Computed values

Compound, Space group, Case, Theory, Remark, Result
hydroxylated anatase TiO2(001) surface (4.7 terminal OH/nm²), -, "N atom (bonded to 2 C and Si, and to Ti of the surface) of intact adsorbed SiMe2(NMe2)2, coverage 0.78 per nm²", r2SCAN+rVV10, "the real surface's full reconstruction is left out; at best metastable, as a reacted form is lower", d_N-C 1.49 angstrom; d_N-Si 1.83 angstrom; nitrogen–titanium bond distance to the surface 2.39 angstrom; vertical offset Δz from the highest non-H atom of the pre-adsorption surface 0.8 angstrom
amorphous In-Ga oxide (In:Ga = 1:2), -, nearest metal to an H on metal at an O vacancy holding two H (charge +2), LAK on r2SCAN geometries, such values missed their lab check; a learned potential made the glass; some sites aren't minima in HSE06; some sites include a lasting rearrangement of the glass, average magnitude of C_Q(⁷¹Ga) over 8 such Ga sites 25.5 MHz; lowest gallium-71 quadrupolar coupling magnitude C_Q across 8 sites where the atom is gallium 12.5 MHz; highest gallium-71 quadrupolar coupling magnitude C_Q across 8 sites where the atom is gallium 37.5 MHz; 1σ variability of the ⁷¹Ga QCC magnitude (C_Q) among 8 Ga sites 8.1 MHz; mean absolute quadrupolar coupling constant C_Q (e²qQ/h) of ⁷¹Ga over the 4 sites with 3 O and 1 H neighbours 22.6 MHz; mean absolute quadrupolar coupling constant C_Q (e²qQ/h) of ⁷¹Ga over the 4 sites with 4 O and 1 H neighbours 28.3 MHz
reaction TiCpCl3(g) + SiCl4(g) + 4 H2(g) → TiSi(s) + CpH(g) + 7 HCl(g), -, -, CCSD(T) with measured sublimation enthalpies and rev-vdW-DF2's formation energy of the solid, -, ΔH_rxn(298 K) 5.89 eV
titanium disilicide, Fddd, "freestanding nanowire (growth direction [001], diameter 1.28 nm), with a the shortest axis and c the longest, 78 atoms per repeat, as Ti26Si52", RPBE on rescaled r2SCAN geometries, not checked against measurements; partly reconstructed from the ideal cut, energy ΔE above the bulk crystalline phase (T = 0 K) 0.483 eV per atom; (E − E_bulk)/A at 0 K (A the nominal surface area) 1.73 J m-2
ferroelectric o-phase (Pca21) HfO2 (001) layer between two grounded Cr (110) contacts, -, "8 cation planes thick, bcc Cr strained to fit the film, abrupt single-domain model, polarization counted from cubic fluorite", LDA on r2SCAN+rVV10 geometries, not checked against measurements; the electrode is strained by up to 5.4%; sensitive to spin, "through-thickness electric field in the film (positive along P, negative against it) 0.9 MV/cm"
Cu(hfac) adsorbed on Al/Cu-terminated η2-CuAl(001) (axes b < c < a), -, hfac: hexafluoroacetylacetonate, RPBE//rev-vdW-DF2, the same calculation in rev-vdW-DF2 missed its lab check, "formation energy with Cu(s), H2O(g), CH4(g), HF(g) and H2(g) as reference species 10.12 eV"
Zn2SnO4, P4122, La on Sn's site, r2SCAN with HSE06 band edges, a lower state may be missing; this method missed its lab check, highest stable defect charge state 1 e
Mg on Hf's site near the interface of monoclinic HfO2(001) on amorphous SiO2, -, "1.2 Å into the monoclinic HfO2 from interface 2, at a site bonded to 7 O", hybrid DFT (HSE06), one site in one model, "net spin magnetic moment in charge state +2 0.00 Bohr magnetons; shortest bond distance from the Mg atom, to a neighbouring O, charge state +2 1.997 angstrom; IAO atomic charge of Mg for the defect in charge state +2 1.65 e"
m-hafnia, -, "complex formed by Y substituting for Hf and H in an interstitial position (Y_Hf–H_i), charge -1, spin 1/2, about C1 symmetry, nucleus: H with 1 O at 0.98 Å, 1 Hf at 2.33 Å and 1 Y at 2.73 Å, part of the defect, 2.33 Å from the atom with the most spin", hybrid DFT (HSE06), this charge is never the stable one, isotropic hyperfine constant a of the ¹H nucleus 8.29 MHz; ¹H dipolar hyperfine coupling T (A∥ = a_iso + 2T) 2.14 MHz; net unpaired spin inside the atomic Voronoi polyhedron 0.012 electrons; atomic s spin population ρs (PAW sphere) 0.002 electrons
"EtSH adsorbed on fluorinated MgO(111), with 13.1 bridging F per nm²", -, "coverage 1.09 per nm², intact", rev-vdW-DF2//r2SCAN+rVV10, not checked against measurements, binding energy to the surface (negative if bound) -0.22 eV
O vacancy with added NH near the interface of amorphous SiO2 on amorphous InGaZnO4, -, 0.3 Å into the amorphous SiO2 from interface 1, HISS, one site in one model; a metastable level in HSE06; the passivant doesn't stay bonded at the defect; includes a wider rearrangement of the stack; an unsure charge correction; the same calculation in HSE06 missed its lab check, "E(+6/+5) − EV, with EV of amorphous InGaZnO4 2.60 eV; E(+5/+4) − EV, with EV of amorphous InGaZnO4 0.63 eV; E(+4/+3) − EV, with EV of amorphous InGaZnO4 1.17 eV"
unmodified RuAl (110) surface, -, "ordered monolayer of the alcohol C12H26O (R-OH → RO* + ½ H2, R = dodecyl), 3.99 molecules per nm², 1 per cell", r2SCAN+rVV10 on rev-vdW-DF2 geometries, this kind of calculation missed its lab check; r2SCAN+rVV10's magnetism here may be an artefact; such changes were mostly too negative, work function shift relative to the uncoated surface -1.99 eV
interstitial H near the HfO2/Ga-terminated GaAs(001) interface, -, "2.5 Å into the GaAs from interface 2, the lower cation-terminated (001) face of GaAs against HfO2, bonded to 1 As at charge +1, bonded to 1 Ga at charge -1", hybrid DFT (HSE06), one site in one model; a metastable level; this method missed its lab check; includes rebonding, "vertical trap level above EV of GaAs, charge state +1 → 0 1.67 eV; lattice relaxation energy following the vertical +1 → 0 transition 0.48 eV; vertical trap level above EV of GaAs, charge state 0 → +1 0.39 eV; lattice relaxation energy following the vertical 0 → +1 transition 0.81 eV; ΔQ between the relaxed geometries of charge states +1 and 0 5.7 amu^½ Å"
the aqueous cleavage of the Cd-S bond of Cd(OH)(H2O)2-SH (a cluster model of CdS) by H3PO4, -, "3 further explicit waters, etchant at 1 mol/L, direct path with no adduct", ωB97M-V/SMD//B3LYP-D4, this method missed its lab check; includes the metal's uptake of water; the metal may hold too few waters, "G(reactant complex) − G(separated reactants) at 25 °C -49.5 kJ/mol; Gibbs energy of the transition state relative to the separated reactants (2 Cd-O bonds form and Cd-S breaks, 25 °C) -7.7 kJ/mol; ΔG of the product complex vs. separated reactants (25 °C) -10.9 kJ/mol"
tantalum mononitride, P-62m, "In substituting for Ta (In_Ta), the lowest of the inequivalent sites", optB86b-vdW on r2SCAN geometries, not checked against measurements; may not be converged with the cell's size, solution energy of In relative to bulk In and bulk Ta 4.00 eV
HfF4(100) surface, -, "ligand transfer F* + BF2Cl → Cl* + BF3, which hands Cl to a top Hf atom (originally bonded to 6 F), 1.52 nm² cell", r2SCAN+rVV10, not checked against measurements, "adsorption energy of the reactant in the initial state, negative when bound -0.89 eV; ΔE_rxn (separated reactants → separated products) -0.40 eV; reaction energy with products still adsorbed, relative to the separated reactants -0.77 eV; ΔE_des of the gaseous product 0.36 eV"
"Si3H8* → SiH3SiH2* + SiH3* on Co-precovered, Si-terminated CoSi2(111) (5.4 Co/nm²)", -, 1.12 nm² cell, harmonic transition-state theory on rev-vdW-DF2, "this method missed its lab check on clean surfaces' barriers; a pose with a barely broken bond is lower; an adsorbed state may be short-lived; it may split as it lands; the program warned about an electronic state; the path may rise further; only an estimate, as no saddle converged", log10 of the forward rate constant in s⁻¹ at 200 °C 9.3; log10 of the forward rate constant in s⁻¹ at 300 °C 9.9; log10 of the forward rate constant in s⁻¹ at 400 °C 10.4
amorphous oxide with a metal composition of In:Ga:Zn = 2:1:3, -, "O atom (bonded to 3 In and 1 Ga; 3.58 Å from the defect) at interstitial H (charge +1; as a hydroxyl; nearest metals Ga at 2.2 Å, Zn at 2.4 Å, Zn at 2.6 Å, Ga at 2.9 Å and In at 2.9 Å)", LAK on r2SCAN geometries, such values missed their lab check; a learned potential made the glass, C_Q (e²qQ/h) of ¹⁷O 2.12 MHz
GaN(10-10) with every surface Ga capped by one NH2 and every surface N by one H, -, "reaction N-Ga(NMe2)2* + NH3 → N-Ga(NH2)(NMe2)* + HNMe2 (co-reactant's ligand exchange; following N-H* + Ga(NMe2)3 → N-Ga(NMe2)2* + HNMe2; the grafted Ga is bonded to one NH and one NH2 of the surface), 0.99 nm² cell", transition-state theory on HSE06-D3(BJ)//r2SCAN+rVV10, r2SCAN+rVV10 missed its lab check on barriers; a higher saddle may lie on the way; the products lie above the transition state, log10 of the gas-surface reaction rate per available site (s⁻¹) at a reactant partial pressure of 1 Torr and 100 °C 0.3; log10 of the gas-surface reaction rate per available site (s⁻¹) at a reactant partial pressure of 1 Torr and 200 °C 0.7; log10 of the gas-surface reaction rate per available site (s⁻¹) at a reactant partial pressure of 1 Torr and 300 °C 1.0; log10 of the gas-surface reaction rate per available site (s⁻¹) at a reactant partial pressure of 1 Torr and 400 °C 1.2; decadic logarithm of the unimolecular rate constant (s⁻¹) for reaction of the adsorbed complex at 100 °C 2.7; decadic logarithm of the unimolecular rate constant (s⁻¹) for reaction of the adsorbed complex at 200 °C 4.7
"α-In2Se3-type GaInSSe2 monolayer, atomic planes Se/Ga/S/In/Se from bottom to top", -, "relaxed from a polar start, fourfold metal below and sixfold above", r2SCAN+rVV10, not checked against measurements, d(Ga–S) for 4-fold coordinated Ga 2.20 angstrom; d(Ga–Se) for 4-fold coordinated Ga 2.49 angstrom; d(In–Se) for 6-fold coordinated In 2.63 angstrom; d(In–S) for 6-fold coordinated In 2.77 angstrom
alpha-quartz SiO2, P3221, "N on O's site next to interstitial Na, charge +1, spin 1/2, about C1 symmetry, nucleus: N with 2 Si at 1.72 to 1.73 Å and 1 Na at 2.43 Å, part of the defect and with the most spin", hybrid DFT (HSE06), -, PAW-sphere p spin population of the atom 0.547 electrons
amorphous SiO_x (x = 1.75) in a supercell of composition Si40O70, -, "one triplet O2 molecule, at one cell's bottleneck, in a ring of 7 Si and 7 O atoms, centred 1.99 Å from the nearest atom of the undisturbed glass, closest contact O to O 2.49 Å", transition-state theory on r2SCAN+rVV10, not checked against measurements; the glass is a bond-switching model; the search can miss sites where the gas takes an electron or reacts; may hold only below about 10^5 Pa; uncertain by an order of magnitude or more; a real film may be far more permeable, log10 P at 25 °C for that cell (dilute-gas permeability P in mol/(m·s·Pa)) -27.8
4H-silicon carbide, -, "complex formed by P substituting for C and Ti substituting for Si (P_C–Ti_Si), 4H polytype, charge 0, spin 1/2, on the quasi-cubic site of C and the quasi-cubic site of Si, about Cs symmetry, nucleus: C with 3 Si at 1.83 to 1.84 Å and 1 Ti at 2.04 Å, 2.04 Å from the atom with the most spin, mean of 2 alike", r2SCAN on HSE06 geometries, not fully relaxed; in a test radical the isotropic part was over 25% off the all-electron value, isotropic HFCC for ¹³C -4.27 MHz; dipolar ¹³C hyperfine coupling constant T (A∥ = a_iso + 2T) 2.47 MHz
amorphous HfO2 on an amorphous In3GaZn2O8 substrate, -, added O atom (bonded to 2 Zn at 1.98 to 2.01 Å and 2 In at 2.13 to 2.29 Å; 0.8 Å into the amorphous In3GaZn2O8 from the interface) at interstitial O (charge -2; 0.8 Å into the amorphous In3GaZn2O8 from the interface) in a stack, PBEsol ΔSCF on HSE06 geometries, atoms' shifts narrowly missed their lab check; one small model of the interface; includes a wider rearrangement of the stack, O 1s CLS vs. mean BE inside defect-free a-In3GaZn2O8 -0.60 eV; initial-state O 1s CLS vs. the mean line of the defect-free a-In3GaZn2O8 interior -0.41 eV; final-state relaxation component of the oxygen 1s photoemission shift from the average line inside the amorphous In3GaZn2O8 before the defect is introduced -0.19 eV